DFT results

Q: What does r²SCAN give for the point defect P_i in Mg2Pt6B [P4/mmm]?
A: The Eb of one added P atom is 0.94 eV, the V(host + one P atom) − V(host) is 27.9 Å3 and the change in total magnetic moment of the cell on adding one P atom is 0.00 μB.

Q: What does r²SCAN give for the point defect P_i in Pt5Te4 [P21/c] (remark: with the framework broken)?
A: The Eb of one added P atom is -0.88 eV.

Task: estimate the r²SCAN result for the point defect P_i in Hf4TiN5 [R-3m] (remark: with one N atom pushed out of its site).
Answer: Eb of one added P atom -5.68 eV and V(host + one P atom) − V(host) 22.2 Å3

Task: estimate the r²SCAN result for interstitial P in Ba2Hf3O8 [C2/m].
Answer: Eb of one added P atom -2.99 eV, V(host + one P atom) − V(host) 15.9 Å3 and change in total magnetic moment of the cell on adding one P atom 1 μB

Task: estimate the r²SCAN result for interstitial P in Y3Zn7Ga4 [C2/m] (remark: with the framework broken).
Answer: Eb of one added P atom 0.00 eV

Task: estimate the r²SCAN result for interstitial P in AlGe [P-1].
Answer: Eb of one added P atom -1.25 eV, V(host + one P atom) − V(host) 14.2 Å3 and change in total magnetic moment of the cell on adding one P atom 0.00 μB

Task: estimate the r²SCAN result for the point defect P_i in PrMg5 [P6/mmm] (remark: 4f moments left out).
Answer: Eb of one added P atom 1.67 eV, V(host + one P atom) − V(host) 13.7 Å3 and change in total magnetic moment of the cell on adding one P atom 0.00 μB

Task: estimate the r²SCAN result for the point defect P_i in Mn2FeGe3 [Cmmm] (remark: with one Ge atom pushed out of its site, with the framework broken).
Answer: Eb of one added P atom -0.74 eV

Q: What does r²SCAN+rVV10 give for interstitial P in MgCdTe2 [P-4m2]?
A: The Eb of one added P atom is -2.49 eV, the V(host + one P atom) − V(host) is 27.0 Å3 and the change in total magnetic moment of the cell on adding one P atom is 1 μB.

Task: estimate the r²SCAN result for interstitial P in Zr4CuN2 [Cmcm] (remark: with one N atom pushed out of its site, with the framework broken).
Answer: Eb of one added P atom -0.43 eV

Task: estimate the r²SCAN result for the point defect P_i in Ti3P-type Ta3Si.
Answer: Eb of one added P atom -0.62 eV, V(host + one P atom) − V(host) 15.2 Å3 and change in total magnetic moment of the cell on adding one P atom 0.00 μB

Task: estimate the r²SCAN result for the point defect P_i in IrPt2 [P-3m1].
Answer: Eb of one added P atom -0.82 eV, V(host + one P atom) − V(host) 19.5 Å3 and change in total magnetic moment of the cell on adding one P atom 0.00 μB

Q: What does r²SCAN give for the point defect P_i in Hf5O2N5 [C2/m]?
A: The Eb of one added P atom is -4.15 eV, the V(host + one P atom) − V(host) is 11.0 Å3 and the change in total magnetic moment of the cell on adding one P atom is 0.00 μB.

Q: What does r²SCAN give for the point defect P_i in miassite (Rh17S15)?
A: The Eb of one added P atom is 0.56 eV, the V(host + one P atom) − V(host) is 10.6 Å3 and the change in total magnetic moment of the cell on adding one P atom is 0.00 μB.

Task: estimate the r²SCAN result for interstitial P in HfNbC [Pmn21] (remark: with the framework broken).
Answer: Eb of one added P atom 0.57 eV

Q: What does r²SCAN give for interstitial P in beta-Nb2C [P-31m] (remark: with one C atom pushed out of its site, with the framework broken)?
A: The Eb of one added P atom is 0.24 eV.

Q: What does r²SCAN give for the point defect P_i in Ni5Ge2 [P63cm] (remark: with one Ge atom pushed out of its site, with the framework broken)?
A: The Eb of one added P atom is 0.40 eV.

Task: estimate the r²SCAN result for interstitial P in Y5Zr3N8 [R-3m] (remark: with one N atom pushed out of its site).
Answer: Eb of one added P atom -3.91 eV and V(host + one P atom) − V(host) 24.3 Å3

Q: What does r²SCAN give for the point defect P_i in Zr5O2N5 [C2/m]?
A: The Eb of one added P atom is -3.34 eV, the V(host + one P atom) − V(host) is 11.0 Å3 and the change in total magnetic moment of the cell on adding one P atom is 0.00 μB.

Task: estimate the r²SCAN result for the point defect P_i in TiAs [P63/mmc].
Answer: Eb of one added P atom -2.76 eV, V(host + one P atom) − V(host) 14.4 Å3 and change in total magnetic moment of the cell on adding one P atom 0.00 μB

Q: What does r²SCAN+rVV10 give for interstitial P in CdBeTe2 [Pna21]?
A: The Eb of one added P atom is -2.61 eV, the V(host + one P atom) − V(host) is 29.2 Å3 and the change in total magnetic moment of the cell on adding one P atom is 1 μB.

Task: estimate the r²SCAN result for the point defect P_i in Pd15InBi4 [P4/mmm].
Answer: Eb of one added P atom 0.69 eV, V(host + one P atom) − V(host) 23.2 Å3 and change in total magnetic moment of the cell on adding one P atom 0.00 μB

Q: What does r²SCAN give for interstitial P in Mg6In2N [P4/mmm]?
A: The Eb of one added P atom is 0.02 eV, the V(host + one P atom) − V(host) is 26.2 Å3 and the change in total magnetic moment of the cell on adding one P atom is 0.00 μB.

Q: What does r²SCAN give for interstitial P in MgZr2N3 [Pnma] (remark: with one N atom pushed out of its site)?
A: The Eb of one added P atom is -5.53 eV and the V(host + one P atom) − V(host) is 21.7 Å3.